Computed values

formula & space group & system & theory & remark & result \\
\hline
bare Rh(111) slab & - & Cl atom (bonded to 3 Rh of the surface; one of 2 alike) of reacted SOCl2 (split into OS (on Rh) and 2 × Cl (on Rh)), surface concentration Γ = 1.01 nm⁻² & r2SCAN+rVV10 & other products may be lower & distance from Cl to the nearest surface Rh atom 2.41 Å; d_max(Cl–Rh) to the surface 2.44 Å; vertical offset Δz from the highest non-H atom of the pre-adsorption surface 1.9 Å \\
fragmentation of gaseous ZrH3(SH) into ZrH3 and SH⁻ upon electron capture & - & - & r2SCAN-D4//ωB97X-D3(BJ) & not checked against measurements & thermodynamic threshold energy at 0 K 1.80 eV \\
rhombohedral BaTiO3 & R3m & B on Ti's site & r2SCAN meta-GGA & - & number of singly occupied orbitals in the +3 charge state 0.0; number of singly occupied orbitals in the +2 charge state 1; number of singly occupied orbitals in the +1 charge state 0.0; number of singly occupied orbitals in the -1 charge state 0.0 \\
gaseous FeCl2(CO) & - & name: carbonyldichloroiron & ωB97X-D3(BJ) & - & ZPE 0.251 eV; harmonic wavenumber of the lowest-frequency vibration 45 1/cm; highest vibrational frequency in the harmonic approximation 2290 1/cm \\
non-crystalline InGaZnO4 & - & Ga atom (with a share of the trapped electrons; neighbours O at 1.84, 1.84 and 1.94 Å; nearest metal Ga at 2.60 Å; 2.92 Å from the defect) at an O vacancy holding one H (charge -1; as H on metal; the missing O was bonded to 1 In, 1 Ga and 1 Zn; nearest metals Zn at 2.0 Å, In at 2.1 Å, Ga at 2.2 Å, Ga at 2.6 Å and Ga at 2.9 Å) & r2SCAN meta-GGA & such values missed their lab check; a learned potential made the glass; it may ionize in a larger cell; metals trap two of the electrons, and in HSE06 such forms are almost never as stable as charge +1 & nuclear quadrupole coupling constant C_Q of ⁷¹Ga 26.2 MHz; quadrupole asymmetry parameter η 0.88 \\
an adlayer of acac on Si-terminated CoSi2(111) & - & 1.49 nm² cell, acac: acetylacetonate & r2SCAN+rVV10//rev-vdW-DF2 & not checked against measurements & Ē_f per adsorbate (θ = 0.7 nm⁻², zero of energy: CH4(g), H2O(g), H2(g)) 4.71 eV; Ē_f per adsorbate (θ = 1.3 nm⁻², zero of energy: CH4(g), H2O(g), H2(g)) 4.74 eV; Ē_f per adsorbate (θ = 2.0 nm⁻², zero of energy: CH4(g), H2O(g), H2(g)) 4.84 eV; Ē_f per adsorbate (θ = 2.7 nm⁻², zero of energy: CH4(g), H2O(g), H2(g)) 4.79 eV; Ē_f per adsorbate (θ = 3.4 nm⁻², zero of energy: CH4(g), H2O(g), H2(g)) 5.07 eV \\
the reaction CH2C(CH)O* → CH2C(C)O* + H* on Pt(111) & - & - & RPBE//rev-vdW-DF2 & not checked against measurements & ΔEr (each adsorbed species calculated separately) 0.03 eV \\
Co(CO)3(NO) adsorption complex on clean Ir(111) & - & molecular adsorption, coverage 0.98 nm⁻² & r2SCAN+rVV10 & at best metastable, as a reacted form is lower in r2SCAN+rVV10 & net Bader charge of the adsorbate -0.26 e; ΔWF on adsorption -0.05 eV \\
BaMg2Pb2 & P4/nmm & at the r2SCAN equilibrium geometry & r2SCAN + spin-orbit coupling + Boltzmann transport with a constant mean free path & the same calculation in r2SCAN missed its lab check; the mean Hall coefficient's sign depends on the scattering that is assumed; so anisotropic that a polycrystal's value can lie far from the mean & normal Hall coefficient at 295 K (low field along a, negative for n-type conduction) 0.133 ×10⁻¹⁰ m³/C; 295 K low-field ordinary Hall coefficient (B along c, electrons negative, holes positive) 2.10 ×10⁻¹⁰ m³/C; low-field ordinary Hall constant at 295 K, averaged over field directions (positive if hole-like) 0.789 ×10⁻¹⁰ m³/C \\
O migration toward the interior of Al3Sc at its Al/Sc-terminated (111) facet & - & adsorbed oxygen at 4.6 atoms per nm² (4 per cell), only the most loosely bound atom leaving the adlayer, from its most favorable surface site to its most favorable site at most 2.15 Å below the surface & RPBE on rescaled rev-vdW-DF2 geometries & not checked against measurements & overall activation energy (no ZPE) 0.88 eV \\
the reaction tmm* → CH2C(CH)CH2* + H* on Mo/N-terminated β-Mo2N(001) & - & tmm: trimethylenemethane & RPBE//rev-vdW-DF2 & not checked against measurements; the program warned about an electronic state & ΔEr (each adsorbed species calculated separately) 0.07 eV \\
a-InGaO (In:Ga = 1:1) & - & In atom (bonded to 6 O; 2.86 Å from the defect) at interstitial H (charge -1; as H on metal; nearest metals Ga at 1.7 Å, Ga at 2.2 Å, In at 2.3 Å, In at 2.9 Å and Ga at 3.1 Å) & HSE06 on r2SCAN geometries & such values missed their lab check, which had only other elements; a learned potential made the glass; usually not the lowest form at this charge; includes a lasting rearrangement of the glass & C_Q (e²qQ/h) of ¹¹⁵In 270 MHz \\
a-InZnO (In:Zn = 1:1) & - & O atom (bonded to 4 In; 2.98 Å from the defect) at an O vacancy (charge 0; the missing O was bonded to 2 In and 1 Zn; nearest metals In at 1.7 Å, Zn at 1.7 Å, In at 1.8 Å, Zn at 3.4 Å and Zn at 3.5 Å) & HSE06 on r2SCAN geometries & such values missed their lab check; a learned potential made the glass & ¹⁷O C_Q -0.49 MHz \\
Al(CH3CH(CH2)CH3)2(iPr-amd) adsorbed on Al-terminated θ-CuAl2(001) & - & iPr-amd: N,N'-diisopropylacetamidinate & detailed balance with unit sticking on optB88-vdW//rev-vdW-DF2 & the same calculation in rev-vdW-DF2 missed its lab check on binding energies & log10 of the rate constant for desorption in s⁻¹ at 200 °C 5.2; log10 of the rate constant for desorption in s⁻¹ at 300 °C 7.6; log10 of the rate constant for desorption in s⁻¹ at 400 °C 9.2 \\
gas-phase BH2(SiH3) fragmentation yielding BH2 and SiH3 & - & - & PBE0-D3(BJ)//ωB97X-D3(BJ) & not checked against measurements & energy required to break the bond at T = 0 K 3.56 eV \\
[Zr(C2O4)2(H2O)4](aq) & - & square antiprismatic, singlet, ligand bound by 4 carboxyl O; ligand, in any protonation state: oxalate & B3LYP-D4/C-PCM with no outer waters & - & harmonic wavenumber of the highest-frequency mode 3815 1/cm \\
amorphous Ta2O5 surface with a coverage of 4.7 OH/nm² & - & etch step *Ta + *OH + HF(g) → *Ta-F + H2O(g) (HF turning OH into H2O), at a site with one Ta that starts bonded to O at 1.88, O at 1.93, O at 1.98, O at 2.01, O at 2.02 and O at 2.14 Å, 1.27 nm² cell & RPBE//r2SCAN+rVV10 & not checked against measurements; one patch of a glass that a learned potential made; the surface is metastable, as it has a lower form & E_ads = E(surface + reactant) − E(surface) − E(reactant) -0.61 eV; reaction energy ΔEr (free reactants → free products) 0.37 eV; E(separated products) − E(separated reactants) at the best site found -0.61 eV; adsorbed product complex energy with respect to the isolated reactants -0.20 eV \\
non-crystalline In2O3 & - & In atom (bonded to 6 O; 3.01 Å from the defect) at interstitial H (charge -1; as H on metal; nearest metals In at 1.8 Å, In at 2.0 Å, In at 2.2 Å, In at 3.0 Å and In at 3.4 Å) & r2SCAN meta-GGA & such values missed their lab check, which had only other elements; a learned potential made the glass; usually not the lowest form at this charge; includes a lasting rearrangement of the glass; the sign means little, as η is near 1 & C_Q (e²qQ/h) of ¹¹⁵In 148 MHz; quadrupole asymmetry parameter η 0.92 \\
hydroxylated monoclinic HfO2(-111), with 2.3 terminal OH and 2.3 bridging OH per nm² & - & band of the C-O stretch of CO bonded to Mo (the lower in wavenumber of 2 such; 2 modes per cell) at the reacting site after the step Mo(CO)6 → Mo(CO)5* + CO, 1.3 nm² cell & rev-vdW-DF2 & such values missed their lab check in r2SCAN+rVV10; the product may have lower forms & intensity-weighted average harmonic wavenumber 1986 1/cm \\
H_i near the interface of Si0.5Ge0.5 pseudomorphically grown on Si(001) & - & 1.4 Å into the Si from interface 1, bonded to 2 Si at charge +1, bonded to 1 Si at charge -1 & HSE06 hybrid DFT & one site in one model; this method missed its lab check; includes rebonding & offset ΔQ of the potential energy minima in the configuration coordinate diagram, +1/-1 5.5 amu^½ Å \\
SiF4 adsorbed on Ru(0001) & - & - & rev-vdW-DF2 & this method missed its lab check & chemisorption or physisorption energy (negative if bound) -0.21 eV; formation energy (gas-phase references: HF, SiH4, H2) -5.36 eV \\
rutile tin(IV) oxide & - & Sn-site Sc, -1 charge state, 1 × 10²⁰ defects per cm³, excluding phonon scattering by free carriers & HSE06 (partly with r2SCAN force constants) + T-matrix and Boltzmann transport & the same calculation in r2SCAN missed its lab check on dopants that give free carriers & average mass-only phonon-defect scattering rate at 1.5 THz 0.28 ns⁻¹; average mass-only phonon-defect scattering rate at 2 THz 0.93 ns⁻¹; average mass-only phonon-defect scattering rate at 3 THz 5.5 ns⁻¹; average mass-only phonon-defect scattering rate at 4 THz 24 ns⁻¹; average mass-only phonon-defect scattering rate at 6 THz 50 ns⁻¹; average mass-only phonon-defect scattering rate at 8 THz 33 ns⁻¹ \\
gaseous SbCl3(PH3) & - & name: trichloro(phosphine)antimony & binary-encounter-Bethe (BEB) theory on Hartree-Fock orbitals with an ωB97M-V threshold & not checked against measurements & total electron impact ionisation cross-section at 10 eV 0.0297 Å²; total electron impact ionisation cross-section at 12 eV 0.476 Å²; total electron impact ionisation cross-section at 15 eV 2.56 Å²; total electron impact ionisation cross-section at 20 eV 7.21 Å²; total electron impact ionisation cross-section at 30 eV 13.1 Å²; total electron impact ionisation cross-section at 50 eV 17.4 Å² \\
a-InZnO (In:Zn = 1:2) & - & O atom (bonded to 4 In at 2.11 to 2.32 Å), pristine, quenched model 1 & HSE06 on r2SCAN geometries & such values missed their lab check; a learned potential made the glass & ¹⁷O C_Q -2.14 MHz \\
germanium & Fd-3m & biaxial tension, εxx = εyy, σzz = 0, z ⊥ (110) & RPBE & - & average in-plane true stress at 0.8% biaxial strain 1.03 GPa; average in-plane true stress at 2% biaxial strain 2.43 GPa; average in-plane true stress at 4% biaxial strain 4.44 GPa; average in-plane true stress at 6% biaxial strain 5.99 GPa; average in-plane true stress at 8% biaxial strain 7.18 GPa; average in-plane true stress at 10% biaxial strain 8.12 GPa \\
α-cristobalite SiO2(101) surface with 4.9 single silanol groups per nm² & - & N atom (in C4H14HfN3; bonded to 2 C and Hf; one of 2 alike) of the adsorbed product of the step O-Hf(C5H5)(NMe2)2* + NH3 → O-Hf(NH2)(NMe2)2* + CpH (earlier: HfCp(NMe2)3 binds at O-H and loses NMe2 as HNMe2), surface concentration Γ = 0.61 nm⁻² & r2SCAN ΔSCF on r2SCAN+rVV10 geometries & not checked against measurements; the product may have lower forms & ΔBE(N 1s) vs. N bonded to 2 C and 1 Hf in HfCp(NMe2)3(g) 0.04 eV; N 1s XPS binding energy shift due to initial-state effects, relative to N attached to 2 C and Hf in HfCp(NMe2)3 precursor vapor 0.43 eV; final-state component of the N 1s CLS vs N bonded to 2 C and Hf in HfCp(NMe2)3(g) -0.39 eV \\
short-circuited Al(111)/wurtzite Zn0.67Mg0.33O(0001)/Al(111) capacitor & - & 8 cation planes thick, ordered alloy with zigzag chains of the rarer cation, fcc Al strained to fit the film, single domain & r2SCAN+rVV10 & not checked against measurements; an electrode reconstructed; an interface reacted & εzz at the film center (relative to bulk at the same in-plane lattice) 0.1 % \\
gallium monoarsenide & F-43m & interstitial Zn at the Ga core of the 90° Shockley partial, Burgers vector 1/6⟨112⟩, line along ⟨110⟩, glide plane (111), core structure: glide set, with the double-period reconstruction, one defect per 16.0 Å of line & HSE06 on r2SCAN geometries & the same calculation in r2SCAN missed its lab check in Si; includes the potential of a charged line, which depends on the cell & segregation energy to the dislocation with EF at VBM + 0.45 eV, sign chosen so that positive means attraction 1.46 eV; segregation energy to the dislocation with EF at VBM + 1.19 eV, sign chosen so that positive means attraction 1.38 eV \\
the gas-phase dissociative ionization e⁻ + tBuNH2 → tBu⁺ + NH2 + 2 e⁻ & - & parent molecule: tert-butylamine & PBE0-D3(BJ)//ωB97X-D3(BJ) & - & thermodynamic threshold energy at 0 K 10.14 eV \\
the gas-phase dissociative electron attachment e⁻ + TaCl4(OMe) → TaCl4 + OCH3⁻ & - & - & ωB97M-V//ωB97X-D3(BJ) & not checked against measurements & thermodynamic threshold energy at 0 K 2.48 eV \\
the reaction MoO2Br2* → MoO2Br* + Br* on Mo(110) & - & - & optB88-vdW//rev-vdW-DF2 & this method puts whole depositions too far uphill & ΔEr (each adsorbed species calculated separately) -0.24 eV \\
amorphous 1:3:6 indium-gallium-zinc oxide & - & O vacancy holding one H (charge 0; as H on metal; the missing O was bonded to 1 Ga and 3 Zn; nearest metals Ga at 1.8 Å, Zn at 1.9 Å, Zn at 2.2 Å, Zn at 2.7 Å and Zn at 3.3 Å) & HSE06 on r2SCAN geometries & not checked against measurements; a learned potential made the glass; this form is never the stable one in HSE06 & standard deviation of the full EPR spectrum due to In, Ga and H hyperfine splittings 102.2 mT; standard deviation σ of the entire In, Ga and H hyperfine pattern in ESR after removing the nucleus with the largest contribution 4.7 mT; spin-density participation ratio normalised to a cell of about 150 atoms 0.032 \\